Y3Ni2AgAl3 in P-62m | OFR2 | average DOS within approximately ±0.2 eV of the Fermi level: 0.720 states/eV per atom
LiAlSiGeO6 in P2, +1% biaxial strain in the (010) plane, other dimensions held | r²SCAN | hole eff. mass (directional harmonic avg.): 2.499 mₑ | elastic strain energy: 1.987 meV atom⁻¹ | average in-plane normal stress (+ tensile, − compressive): 2.719 GPa